Computed values

- Co2NiSi6 (space group P-3m1): SevenNet-l3i5 (machine-learned potential) V/N 13 Å³/atom
- hexagonal GaNi$_{6}$Sn (space group P$\bar{6}$m2, No. 187), neutral nickel vacancy (V$_{Ni}$) (site 2 of 2), 24-atom supercell: GGA-PBE average displacement of first-nearest-neighbor atoms away from the defect site -0.019 Å, maximum atomic displacement in the host lattice 0.122 Å
- monoclinic silicon (Si) (space group C2/m, No. 12), (110) slab, H-terminated 6.5 Å slab: HSE06@PBE theoretical band gap E$_{g}$ 2.8 eV; vs experiment: bulk Si (diamond, Fd-3m): band gap = 1.11 eV (298 K)
- orthorhombic Mo$_{3}$Te$_{8}$W (space group Pmm2, No. 25), neutral tellurium vacancy (V$_{Te}$) (site 3 of 4), 24-atom simulation cell, with respect to the elemental phases: LDA (remark: doubtful: it includes the strain energy of another functional's geometry) energy of formation 3.4 eV